First-principles data

## ion-pair production in the gas phase (e + CH2BrI → CHBrI⁺ + H⁻ + e)
ωB97M-V//ωB97X-D3(BJ) results
remark: not checked against measurements
thermochemical threshold Eth(0 K): 11.28 eV

## hydroxylated (-111) surface of monoclinic ZrO2, with 4.5 bridging OH groups per nm², reaction O-H* + Si(nPr)(OMe)3 → O-Si(nPr)(OMe)2* + MeOH (Si(nPr)(OMe)3 = trimethoxy(propyl)silane), 1.33 nm² slab cell, gas phase at 10 Pa
transition-state theory on HSE06-D3(BJ)//r2SCAN+rVV10 results
remark: r2SCAN+rVV10 missed its lab check on sticking probabilities; includes a rearrangement of the surface
Arrhenius activation energy Ea with the adsorbed state as initial state, T = 250 °C: 0.56 eV
lg(k/s⁻¹) for the reaction starting from the adsorbed state, 250 °C: 7.9

## amorphous In-Ga-Zn-O (In:Ga:Zn = 5:1:3), O atom (bonded to 1 In, 1 Ga and 2 Zn; 2.81 Å from the defect) at interstitial H (charge -1; as a hydroxyl; nearest metals Ga at 2.4 Å, Ga at 2.6 Å, Zn at 2.6 Å, In at 2.7 Å and In at 2.8 Å)
r2SCAN results
remark: such values missed their lab check; a learned potential made the glass; it may ionize in a larger cell; metals trap two of the electrons, and in HSE06 such forms are almost never as stable as charge +1; includes a lasting rearrangement of the glass
¹⁷O C_Q: 3.45 MHz
ηQ: 0.46

## *CH3C(CH2)(CH3)NH2 → *CH3C(CH)(CH3)NH2 + *H over Mo(110)
harmonic transition-state theory on optB88-vdW//rev-vdW-DF2 results
remark: the same calculation in rev-vdW-DF2 missed its lab check on barriers
log10 of the forward rate constant in s⁻¹ at 200 °C: 8.9
log10 of the forward rate constant in s⁻¹ at 300 °C: 9.6
log10 of the forward rate constant in s⁻¹ at 400 °C: 10.1
log10 of the reverse rate coefficient in s⁻¹ per surface site at 300 °C, for unit coverages of the reacting species: 3.5

## otherwise H-terminated Si(001)-(2×1), reaction SiF4(g) → SiF3* + F* (dissociative adsorption) at the two atoms of one dimer (bare Si and bare Si), periodic cell with a 2.36 nm² cross section
r2SCAN+rVV10 results
remark: so low a frequency is only rough
transition-state ν_imag (lower bound): 133 1/cm

## gas-phase dissociative electron attachment e⁻ + MeCHO → CH2CHO⁻ + H, parent molecule: acetaldehyde
r2SCAN-D4//ωB97X-D3(BJ) results
remark: not checked against measurements
thermochemical threshold Eth(0 K): 2.12 eV

## Pnma Rh2Si(010) under a thin melt-quenched Al2O3 layer, layer of 50 atoms per nm², mean of 2 samples, 80 Å² surface cell
PBEsol + Boltzmann transport results
remark: the same calculation in r2SCAN missed its lab check on pure metals; a learned potential made the layer; a wider cell would probably scatter more
diffusivity of surface scattering, 1 - p (0 if perfectly specular): 0.661
resistivity size-effect coefficient per surface, Δρ × t, thick-film limit, average over current directions: 15.01 μΩ cm nm
resistivity size-effect coefficient per surface, Δρ × t, thick-film limit, transport along [100]: 20.13 μΩ cm nm
resistivity size-effect coefficient per surface, Δρ × t, thick-film limit, transport along [001]: 9.90 μΩ cm nm

## TiO2 in the rutile structure with Sc on 2 of the Ti sites and 1 O site left vacant in 12 formula units, lowest-energy config. found, stress = 0, SG Pm, ideal rutile axes a ≤ b
r2SCAN+rVV10 results
remark: not checked against measurements; the rutile cell can't hold a distortion that may lower it; the cell is polar, so this may be a frozen ferroelectric's response; undoped rutile TiO2 comes out much too soft; includes local shifts around the defects
polarization P from ionic displacements and formal charges: 7.0 μC/cm2

## amorphous InGaZnO4 (cooled at 3 K/ps), Ga atom (with a share of the trapped electrons; neighbours O at 1.94, 1.94 and 1.96 Å; nearest metal Zn at 2.44 Å; 1.39 Å from the defect) at an O vacancy (charge 0; the missing O was bonded to 1 Ga and 2 Zn; nearest metals Ga at 1.4 Å, Zn at 1.8 Å, Zn at 1.9 Å, Ga at 2.9 Å and Ga at 3.0 Å)
LAK on r2SCAN geometries results
remark: such values missed their lab check; a learned potential made the glass
⁷¹Ga quadrupolar coupling constant C_Q: -24.1 MHz
ηQ: 0.71

## an isolated pair of neutral Ca and V atoms, lowest electronic state found, head-on collision, by centre-of-mass energy
scalar-relativistic Hartree-Fock results
remark: not checked against measurements
apsis of the collision at 3000 eV: 0.3246 angstrom

## amorphous In-Ga-Zn-O (In:Ga:Zn = 4:1:1), O atom (bonded to 2 In and 1 Ga; 2.82 Å from the defect) at an O vacancy (charge 0; the missing O was bonded to 1 In and 2 Ga; nearest metals Ga at 1.4 Å, In at 1.9 Å, Ga at 2.0 Å, In at 3.5 Å and In at 3.6 Å)
HSE06 on r2SCAN geometries results
remark: such values missed their lab check; a learned potential made the glass
¹⁷O C_Q: 3.91 MHz

## monoclinic P21/c Hf0.5Zr0.5O2 with 18.8% cation-site Cr doping and 4.69% of O sites vacant for charge compensation, zero stress, one Hf13Zr13Cr6O61 special quasirandom structure (SQS)
HSE06 results
remark: not checked against measurements
orientationally averaged ε∞: 4.42

## monoclinic hafnium oxide in #14, (Al(Hf)–N(O)) defect complex, charge -1, spin 1/2, on the O site with 3 Hf at a mean 2.08 Å, about C1 symmetry, nucleus: Hf with 6 O at 2.03 to 2.28 Å and 1 N at 2.17 Å, 2.17 Å from the atom with the most spin
HSE06 results
remark: this charge is never the stable one; the isotropic part lacks core polarization
principal component of A(¹⁷⁷Hf) with the smallest absolute value: -25.0 MHz
hafnium-177 hyperfine interaction tensor eigenvalue with the middle absolute value: -27.6 MHz
hafnium-177 hyperfine interaction tensor eigenvalue farthest from zero: -29.2 MHz

## nickel monosilicide (NiSi) in #62, freestanding (100) thin film (t = 3.07 nm), 48 atomic layers thick, Si surface and Ni subsurface layers on each side, 0.87 Å apart before relaxation
r2SCAN results
relaxed interlayer spacing d_1,2 (layers numbered from the top): 0.813 angstrom
relaxed interlayer spacing d_2,3 (layers numbered from the top): 0.068 angstrom
relaxed interlayer spacing d_3,4 (layers numbered from the top): 0.773 angstrom

## tantalum nitride (TaN) in #187, V_Ta–B complex, B coordinated by 2 N, vacancy formation energy included, B from B2H6 releasing H2, removed Ta referenced to elemental Ta
r2SCAN results
remark: not checked against measurements
solution energy without ZPE correction: 5.25 eV
solution energy E_sol including zero-point energy: 4.93 eV

## Ti(NH)Cl3(ad) → Ti(HCl)NCl2(ad) on TiN(100) (N/Ti-terminated)
optB88-vdW//rev-vdW-DF2 results
remark: this method puts whole depositions too far uphill; a bond is so stretched that an adsorbate may be little more than its pieces
ΔE_rxn (species adsorbed separately): 2.31 eV